Simulation summary

| Crystal | Symmetry | System | Theory | Density of states N(E) averaged over approximately EF ± 0.4 eV [states/eV per atom] |
|---|---|---|---|---|
| trigonal TiMo3Ga2C2 (titanium molybdenum gallium carbide) | P3m1 | neutral missing Ga atom (VGa) (next to 6 Ga and 6 Mo), cell size N_atoms = 32 | DFT (r2SCAN) | 0.459 |
| PdAu4Ag5 | P4/mmm | neutral Pd-on-Au antisite (site 2 of 2), 40-atom cell | DFT (LDA) | 0.328 |